Simulation summary

compound; space group; functional; result
trigonal MgLaNi2Si2; P-3m1; SevenNet-l3i5 (machine-learned potential); "shear modulus (Hill average) 48.35 GPa; Young's modulus (Hill average) 126.6 GPa; elastic constant C11 190.2 GPa; elastic constant C12 85.04 GPa; elastic constant C13 73.57 GPa; elastic constant C33 156.1 GPa"
tetragonal Mn4Fe4Co; I4/mmm; PET-OMat-S (machine-learned potential); "shear modulus (Hill average) 81.68 GPa; Young's modulus (Hill average) 211.3 GPa; elastic constant C11 232.2 GPa; elastic constant C12 137.3 GPa; elastic constant C13 140.3 GPa; elastic constant C33 234.6 GPa"
cubic Zr3Zn2O; P4_132; MACE-MPA-0 (machine-learned potential); "shear modulus (Hill average) 60.72 GPa; Young's modulus (Hill average) 157.0 GPa; elastic constant C11 202.8 GPa; elastic constant C12 87.70 GPa; elastic constant C44 62.93 GPa; Poisson's ratio (Hill average) 0.292"
orthorhombic ordered Ba0.5Sr0.5Se0.25Te0.75; Cmmm; PET-OMAD-S (machine-learned potential); "shear modulus (Hill average) 19.33 GPa; Young's modulus (Hill average) 48.91 GPa; highest zone-centre vibration of the computed cell 138.1 cm⁻¹; energy of mixing from Ba4SeTe3 and Sr4SeTe3 in the Cmmm structure 16.23 meV/atom; Poisson's ratio (Hill average) 0.265; longitudinal speed of sound in a polycrystal 3.458 km/s"
monoclinic In3Al2NP4; Cm; PBEsol; "shear modulus (Hill average) 39.99 GPa; Young's modulus (Hill average) 103.5 GPa; Poisson's ratio (Hill average) 0.294; Vickers hardness (empirical estimate) 6.038 GPa; longitudinal speed of sound in a polycrystal 5.671 km/s"
Sc3AgRh2Ge3; Amm2; SevenNet-l3i5 (machine-learned potential); "shear modulus (Hill average) 39.17 GPa; Young's modulus (Hill average) 106.3 GPa; highest zone-centre vibration of the computed cell 246.5 cm⁻¹; Poisson's ratio (Hill average) 0.357; longitudinal speed of sound in a polycrystal 4.999 km/s; transverse speed of sound in a polycrystal 2.354 km/s"
monoclinic Sb2Se5 (antimony(V) selenide); C2/m; rev-vdW-DF2; "shear modulus (Hill average) 10.71 GPa; Young's modulus (Hill average) 25.85 GPa; Poisson's ratio (Hill average) 0.206"
trigonal Ir2In3; P-3m1; MACE-MPA-0 (machine-learned potential); "shear modulus (Hill average) 47.22 GPa; Young's modulus (Hill average) 125.1 GPa; elastic constant C11 172.6 GPa; elastic constant C12 89.10 GPa; elastic constant C13 83.45 GPa; elastic constant C33 217.3 GPa"
monoclinic MoInO4; P2_1/c; PBEsol; "shear modulus (Hill average) 58.46 GPa; Young's modulus (Hill average) 156.2 GPa; Poisson's ratio (Hill average) 0.336; longitudinal speed of sound in a polycrystal 6.092 km/s; transverse speed of sound in a polycrystal 3.025 km/s; elastic Debye temperature 442.7 K"
monoclinic ZnSnPBi; Cc; PBEsol; "shear modulus (Hill average) 26.05 GPa; Young's modulus (Hill average) 67.03 GPa; highest zone-centre vibration of the computed cell 337.0 cm⁻¹; Poisson's ratio (Hill average) 0.287; longitudinal speed of sound in a polycrystal 3.686 km/s; transverse speed of sound in a polycrystal 2.015 km/s"
monoclinic TaW2Mo8; C2/m; EAM (force field); "shear modulus (Hill average) 123.8 GPa; Young's modulus (Hill average) 323.5 GPa; Poisson's ratio (Hill average) 0.307; longitudinal speed of sound in a polycrystal 5.963 km/s; transverse speed of sound in a polycrystal 3.146 km/s; elastic Debye temperature 416.5 K"
monoclinic Sc2CrC2; C2/m; MACE-MPA-0 (machine-learned potential); "shear modulus (Hill average) 71.73 GPa; Young's modulus (Hill average) 179.8 GPa; highest zone-centre vibration of the computed cell 677.3 cm⁻¹; Poisson's ratio (Hill average) 0.253; longitudinal speed of sound in a polycrystal 7.284 km/s; transverse speed of sound in a polycrystal 4.187 km/s"